DFT results

Calculations on vacancy-mediated Ti diffusion in Ni2Al3 in P-3m1 (Ni-site species + V_Ni pair, chemical-potential range cut off by elemental precipitation or spontaneous vacancies, stability against other compounds not imposed) with PBEsol on r2SCAN geometries (remark: the same calculation in r2SCAN missed its lab check; an upper bound; diffusion in real samples may be far faster) yield an activation energy of diffusion with equilibrium vacancies (Ni-rich) of 3.07 eV and an activation energy of diffusion with equilibrium vacancies (Al-rich) of 1.52 eV.

With PBEsol on r2SCAN geometries, we obtain for vacancy-mediated Sc diffusion in Ti2CN in I41/amd (ordered compound, not a random alloy, X_Ti–V_Ti pair (X = migrating atom)) (remark: the same calculation in r2SCAN missed its lab check; diffusion in real samples may be far faster) an activation energy of diffusion with equilibrium vacancies (against bulk Ti) of 10.65 eV.

With PBEsol on r2SCAN geometries, we obtain for vacancy-mediated Sb diffusion in RuSi in Pm-3m (Si-site species + V_Si pair, chemical-potential range cut off by elemental precipitation or spontaneous vacancies, stability against other compounds not imposed) (remark: the same calculation in r2SCAN missed its lab check; diffusion in real samples may be far faster) an activation energy of diffusion with equilibrium vacancies (Ru-rich) of 2.25 eV and an activation energy of diffusion with equilibrium vacancies (Si-rich) of 3.17 eV.

Calculations on Sc migration by the vacancy mechanism in W in Im-3m (on W's site, paired with a vacancy of W) with r2SCAN (remark: this method missed its lab check on differences between solutes) yield an activation energy of diffusion with equilibrium vacancies of 5.40 eV and an activation energy of diffusion at a fixed vacancy concentration of 1.79 eV.

Calculations on vacancy-mediated Bi diffusion in NbN in P-6m2 (N-site species + V_N pair, chemical-potential range cut off by elemental precipitation or spontaneous vacancies, stability against other compounds not imposed) with r2SCAN (remark: this method missed its lab check; an upper bound; diffusion in real samples may be far faster) yield an activation energy of diffusion with equilibrium vacancies (Nb-rich) of 5.65 eV and an activation energy of diffusion with equilibrium vacancies (N-rich) of 8.31 eV.

With RPBE on r2SCAN geometries, we obtain for vacancy-mediated vanadium diffusion in HfB2 in P6/mmm (Hf-site species + V_Hf pair, chemical-potential range cut off by elemental precipitation or spontaneous vacancies, stability against other compounds not imposed) (remark: the same calculation in r2SCAN missed its lab check; may not be converged with the cell's size; diffusion in real samples may be far faster) an activation energy of diffusion with equilibrium vacancies (Hf-rich) of 9.80 eV and an activation energy of diffusion with equilibrium vacancies (B-rich) of 6.86 eV.

With optB86b-vdW on r2SCAN geometries, we obtain for vacancy-mediated Na diffusion in ZrB2 in P6/mmm (Zr-site species + V_Zr pair, chemical-potential range cut off by elemental precipitation or spontaneous vacancies, stability against other compounds not imposed) (remark: the same calculation in r2SCAN missed its lab check; may not be converged with the cell's size; a lower, disordered structure isn't counted; diffusion in real samples may be far faster) an activation energy of diffusion with equilibrium vacancies (Zr-rich) of 10.74 eV and an activation energy of diffusion with equilibrium vacancies (B-rich) of 7.58 eV.

With optB86b-vdW on r2SCAN geometries, we obtain for vacancy-mediated Os diffusion in V2AlC in P63/mmc (replacing aluminum, with an aluminum-site vacancy as its partner) (remark: the same calculation in r2SCAN missed its lab check; diffusion in real samples may be far faster) an activation energy of diffusion with equilibrium vacancies (against bulk Al) of 4.14 eV.

With optB86b-vdW on r2SCAN geometries, we obtain for vacancy-mediated Sc diffusion in OsAl in Pm-3m (Al-site species + V_Al pair, chemical-potential range cut off by elemental precipitation or spontaneous vacancies, stability against other compounds not imposed) (remark: the same calculation in r2SCAN missed its lab check; an upper bound; diffusion in real samples may be far faster) an activation energy of diffusion with equilibrium vacancies (Os-rich) of 5.81 eV and an activation energy of diffusion with equilibrium vacancies (Al-rich) of 6.54 eV.

Calculations on vacancy-mediated Au diffusion in Mo3Si in Pm-3n (Mo-site species + V_Mo pair, chemical-potential range cut off by elemental precipitation or spontaneous vacancies, stability against other compounds not imposed) with PBEsol on r2SCAN geometries (remark: the same calculation in r2SCAN missed its lab check; an upper bound; diffusion in real samples may be far faster) yield an activation energy of diffusion with equilibrium vacancies (Mo-rich) of 3.93 eV and an activation energy of diffusion with equilibrium vacancies (Si-rich) of 3.43 eV.

Calculations on vacancy-mediated Al diffusion in Pd2Si in P-62m (Pd-site species + V_Pd pair, chemical-potential range cut off by elemental precipitation or spontaneous vacancies, stability against other compounds not imposed) with RPBE on r2SCAN geometries (remark: the same calculation in r2SCAN missed its lab check; diffusion in real samples may be far faster) yield an activation energy of diffusion with equilibrium vacancies (Pd-rich) of 2.30 eV and an activation energy of diffusion with equilibrium vacancies (Si-rich) of 1.31 eV.

With PBEsol on r2SCAN geometries, we obtain for Ru migration by the vacancy mechanism in Ni3Si in Pm-3m (on Ni's site, paired with a vacancy of Ni, rich limits set by the pure elements or spontaneous vacancies, ignoring other compounds) (remark: the same calculation in r2SCAN missed its lab check; an upper bound; diffusion in real samples may be far faster) an activation energy of diffusion with equilibrium vacancies (Ni-rich) of 2.82 eV and an activation energy of diffusion with equilibrium vacancies (Si-rich) of 2.11 eV.

Calculations on vacancy-mediated vanadium diffusion in ScAl in Pm-3m (Al-site species + V_Al pair, chemical-potential range cut off by elemental precipitation or spontaneous vacancies, stability against other compounds not imposed) with optB86b-vdW on r2SCAN geometries (remark: the same calculation in r2SCAN missed its lab check; the whole cell distorts, so it may depend on the cell's size; an upper bound; diffusion in real samples may be far faster) yield an activation energy of diffusion with equilibrium vacancies (Sc-rich) of 3.19 eV and an activation energy of diffusion with equilibrium vacancies (Al-rich) of 4.14 eV.

With PBEsol on r2SCAN geometries, we obtain for Mg migration by the vacancy mechanism in Ni2Si in Pnma (on Ni's site, paired with a vacancy of Ni, axes b < a < c, rich limits set by the pure elements or spontaneous vacancies, ignoring other compounds) (remark: the same calculation in r2SCAN missed its lab check; diffusion in real samples may be far faster) an activation energy of diffusion with equilibrium vacancies (Ni-rich) of 2.52 eV and an activation energy of diffusion with equilibrium vacancies (Si-rich) of 1.59 eV.

With RPBE on r2SCAN geometries, we obtain for vacancy-mediated Mn diffusion in TiB2 in P6/mmm (Ti-site species + V_Ti pair, chemical-potential range cut off by elemental precipitation or spontaneous vacancies, stability against other compounds not imposed) (remark: the same calculation in r2SCAN missed its lab check; may not be converged with the cell's size; diffusion in real samples may be far faster) an activation energy of diffusion with equilibrium vacancies (Ti-rich) of 9.97 eV and an activation energy of diffusion with equilibrium vacancies (B-rich) of 6.87 eV.

Calculations on Ir migration by the vacancy mechanism in NbSi2 in P6222 (on Si's site, paired with a vacancy of Si, rich limits set by the pure elements or spontaneous vacancies, ignoring other compounds) with optB86b-vdW on r2SCAN geometries (remark: the same calculation in r2SCAN missed its lab check; diffusion in real samples may be far faster) yield an activation energy of diffusion with equilibrium vacancies (Nb-rich) of 2.01 eV and an activation energy of diffusion with equilibrium vacancies (Si-rich) of 2.81 eV.